carborundum [P6_3mc], vanadium replacing silicon at the carbon-core 30° Shockley partial basal dislocation, 4H polytype, Burgers vector 1/3⟨1-100⟩, line along ⟨11-20⟩, glide plane (0001), core structure: glide set, with its core atoms paired along the line, one defect per 12.3 Å of line / HSE06 on r2SCAN geometries (remark: the same calculation in r2SCAN missed its lab check in Si) / defect–dislocation interaction energy, attraction counted as positive, Fermi energy 0.46 eV above the valence band edge 0.40 eV / defect–dislocation interaction energy, attraction counted as positive, Fermi energy 2.39 eV above the valence band edge 0.55 eV
molybdenum [Im-3m], Mo vacancy at the 1/2⟨111⟩ edge dislocation line, dislocation with b = 1/2⟨111⟩ lying along ⟨112⟩ in the (110) slip plane, defect–image distance 7.7 Å along the line / RPBE on PBEsol geometries (remark: the same calculation in r2SCAN missed its lab check in other metals) / binding energy to the dislocation (positive = attractive) 1.92 eV
gallium monoarsenide [F-43m], C_As at the As core of the 30° Shockley partial dislocation, Burgers vector 1/6⟨112⟩, line along ⟨110⟩, glide plane (111), core structure: glide set, with its core atoms paired along the line, one defect per 16.0 Å of line / HSE06 on r2SCAN geometries (remark: the same calculation in r2SCAN missed its lab check in Si; includes the potential of a charged line, which depends on the cell) / defect–dislocation interaction energy, attraction counted as positive, Fermi energy 0.12 eV above the valence band edge 0.55 eV / defect–dislocation interaction energy, attraction counted as positive, Fermi energy 0.93 eV above the valence band edge 0.55 eV
elemental silicon [Fd-3m], Mg substituting for Si at the interstitial-type Frank partial, Burgers vector 1/3⟨111⟩, line along ⟨110⟩, fault plane (111), core structure: 5/7 ring, with every atom fourfold, one defect per 15.4 Å of line / r2SCAN (remark: this method missed its lab check) / binding energy to the dislocation (positive = attractive) for a mid-gap Fermi level, charge state 0 at the core and -1 in the bulk 2.55 eV / segregation energy to the dislocation for charge state 0, sign chosen so that positive means attraction 2.67 eV
gallium mononitride [P6_3mc], interstitial Ni at the threading screw (c-type) dislocation, b = [0001], line direction [0001], lowest-energy core found, one defect every 10.4 Å along the line / r2SCAN (remark: this method missed its lab check in Si) / defect–dislocation interaction energy, attraction counted as positive, Fermi energy 1.02 eV above the valence band edge 4.02 eV / defect–dislocation interaction energy, attraction counted as positive, Fermi energy 2.25 eV above the valence band edge 4.34 eV
wolfram [Im-3m], mixed 1/2⟨111⟩ dislocation (character angle 71°) with an B interstitial, dislocation with b = 1/2⟨111⟩ lying along ⟨111⟩ in the (110) slip plane, defect–image distance 8.2 Å along the line / RPBE on PBEsol geometries (remark: the same calculation in r2SCAN missed its lab check) / binding energy to the dislocation (positive = attractive) 2.67 eV